1. Co(CO)₂(NO) adsorbed on CoAl(110) exposing both Al and Co atoms: rev-vdW-DF2 net Bader charge on the adsorbate -0.92 e, work function change on adsorption (one adsorbate per 0.91 nm²) 0.40 eV, highest harmonic wavenumber of the adsorbate 1847 cm-1
2. amorphous mixed oxide of indium, gallium and zinc in the atomic proportions 2:3:1, In atom (bonded to 6 O at 2.03 to 2.62 Å), undefected host, quenched structure no. 2: LAK on r2SCAN geometries (remark: such values missed their lab check, which had only other elements; a learned potential made the glass) quadrupole coupling C_Q of ¹¹⁵In -260 MHz
3. a-HfO₂ (6.7 OH/nm²), bis(cyclopentadienyl)dimethylhafnium adsorbed on a full inhibitor layer of acetic acid (bound by AcOH + OH* → C2H3O2* + H2O; 6.7 per nm²), in-plane cell area 1.19 nm²: transition-state theory on rev-vdW-DF2//r2SCAN+rVV10 (remark: not checked against measurements; one patch of a glass that a learned potential made; with estimated vibrations) Arrhenius activation energy of molecular desorption (250 °C) 0.60 eV, log10 of the rate constant of molecular desorption in s⁻¹ (150 °C) 10.7, log10 of the rate constant of molecular desorption in s⁻¹ (250 °C) 12.0, log10 of the rate constant of molecular desorption in s⁻¹ (350 °C) 12.9
4. pristine Ru(0001), ordered monolayer of the alcohol C18H38O (R-OH → RO* + ½ H2, R = octadecyl): BEEF-vdW on rev-vdW-DF2 geometries (remark: this kind of calculation missed its lab check) packing density with the lowest energy per molecule (out of 3.97, 4.54 and 5.29) 5.29 molecules/nm²
5. amorphous InGaZnO4 of low density (5.53 g/cm³), O atom (bonded to 2 In, 1 Ga and 1 Zn; 2.36 Å from the defect) at an O vacancy (charge 0; the missing O was bonded to 2 In and 1 Ga; nearest metals In at 1.9 Å, In at 2.0 Å, Ga at 2.9 Å, Zn at 3.9 Å and Zn at 4.0 Å): HSE06 on r2SCAN geometries (remark: such values missed their lab check; a learned potential made the glass; the sign means little, as η is near 1) quadrupole coupling C_Q of ¹⁷O -2.88 MHz
6. cobalt silicide (CoSi₂) (space group Fm3̄m), (311) surface plane, fluorite-type structure, 16.0 Å slab, relaxed in the 1×1 cell, cut between atomic planes 0.40 Å apart, with Co outermost on one side and Si on the other, on the side cut with Co outermost, for the Co atom 1.24 Å below the outermost atom: r²SCAN (remark: may be of another magnetic state; r2SCAN probably overstates the clean faces' magnetism) outward displacement from the bulk site 0.00 Å, lateral displacement from the bulk site 0.05 Å, Bader charge -0.94 e, shortest Co-Si distance 2.277 Å
7. alpha-quartz SiO₂, germanium atom occupying a silicon lattice site, charge -1, spin 1/2, about C1 symmetry, nucleus: O with 2 Si at 1.61 Å, 3.43 Å from the atom with the most spin: PBEsol on HSE06 geometries (remark: a lower, rearranged state exists) isotropic ¹⁷O hyperfine coupling a -11.6 MHz, axial ¹⁷O hyperfine coupling b (A∥ = a + 2b) -0.83 MHz, quadrupole coupling eQVzz/h of ¹⁷O -5.21 MHz, net spin on the atom (in its Voronoi cell) 0.020 electrons
8. one Sn atom on suspended single-layer 1H-WSe₂ with a vacancy cluster of one W plus three nearest-neighbour Se atoms, cut from the top face: r2SCAN+rVV10 (remark: not checked against measurements; assumes that the spin changes freely; leaving the opening costs more) barrier to pass through the sheet from where it lands (from above) 0.52 eV, barrier to pass through the sheet from where it lands (from below) 0.60 eV
9. the reactant complex of the gas-phase silylation NiCl2 + SiH4 → Ni(SiH3)Cl + HCl, triplet: ωB97X-D3(BJ) H-Cl distance (bond that the reaction forms) 2.95 Å, H-Cl Mayer bond order (bond that the reaction forms) 0.00
10. dissociative electron attachment to gas-phase SiOF₂ yielding SiOF⁻ + F: ωB97M-V//ωB97X-D3(BJ) (remark: not checked against measurements) thermochemical threshold energy at 0 K 3.17 eV
11. elementary step CH₃N(C)CH₂CN(CH₂)CH₃* + * → CH₃N(C)CH₂CN(CH)CH₃* + H* on Ni(111): harmonic transition-state theory on optB88-vdW//rev-vdW-DF2 (remark: the same calculation in rev-vdW-DF2 missed its lab check on barriers) log10 of the forward rate constant in s⁻¹ (200 °C) 7.8, log10 of the forward rate constant in s⁻¹ (300 °C) 8.8, log10 of the forward rate constant in s⁻¹ (400 °C) 9.6, log10 of the backward rate constant in s⁻¹ (300 °C, per site at unit coverages) 7.4
12. added hydrogen atom in amorphous Pd₇₈Cu₆Si₁₆, individual cell, highest-lying saddle on the easiest path for long-range transport, Pd at 1.70, 1.74, 1.75 Å, zero-point vibrational energy omitted: PBEsol on rescaled r2SCAN geometries (remark: the same calculation in r2SCAN missed its lab check on diffusion barriers; for H in metallic glasses such barriers are mostly above the measured ones; a learned potential made the glass) activation energy of permeation (per atom, from H2 gas) -0.03 eV
13. Sc-Al compound ScAl (space group Pm3̄m), V_Sc–O complex, O adjacent to 2 Al and 3 Sc, including the cost of creating the Sc vacancy, relative to gas-phase O₂ and pure scandium: r²SCAN (remark: not checked against measurements; a site further from the vacancy may bind it more) solution energy (without zero-point energy) -3.64 eV, solution energy (with zero-point energy) -3.61 eV
14. zinc-blende GeSi (space group F-43m), Cu on Ge's site, ordered model, charge -1: HSE (remark: rough, as its electronic state depends on the k-points; the force constants are rough) stretching force constant between Cu and Si (the 4 nearest Si) 5.3 eV/Å²
15. diamond cubic Si, gallium–iron complex (Ga(Si)–Feᵢ), charge 0, spin 3/2, about C3v symmetry, nucleus: Si with 4 Si at 2.35 to 2.39 Å and 1 Fe at 2.79 Å, 2.79 Å from the atom with the most spin, mean of 3 alike: DD-PBE0 on HSE06 geometries net spin on the atom (in its Voronoi cell) -0.015 electrons
16. gaseous AuF2, name: gold difluoride: ωB97M-V//ωB97X-D3(BJ) (remark: not a one-electron transition, so may not be a spectrum's first strong band) change in the cation's energy on relaxing from the neutral's geometry -0.09 eV